At the r2SCAN+U level, Ba<sub>5</sub>Ho<sub>8</sub>Mn<sub>4</sub>O<sub>21</sub> (I4/m, tetragonal) shows an electron density-of-states effective mass of 4.7 mₑ, an effective density of states in the conduction band at room temperature of 2.6e+20 cm^-3, an energy separation to the next conduction band of the same spin of 0.24 eV, a hole effective mass m<sub>p</sub>* of 28 mₑ, a m*<sub>DOS</sub>,h of 17 mₑ and a N<sub>v</sub> at room temperature of 1.7e+21 cm^-3.
According to r²SCAN, Ba3GaGe3 (Imm2) has a heat of formation of -0.68 eV atom⁻¹.